Computed values

Compound; Space group; System; Theory; Remark; Lowest eigenvalue of the elastic dipole tensor in charge state -1, with the Fermi level at the VBM (positive for lattice expansion) [eV]; Intermediate principal value of the elastic dipole tensor (positive = expansive) for charge state -1, Fermi level at the VBM [eV]; Largest principal elastic dipole component, q = -1, Fermi level referenced to and set at the VBM (positive sign for lattice dilation) [eV]
diamond cubic silicon; Fd-3m; Pt_Si–Li_i pair, charge-state-specific ground-state geometry; DD-r²SCAN; the spin is unsure; 0.1; 0.6; 8.2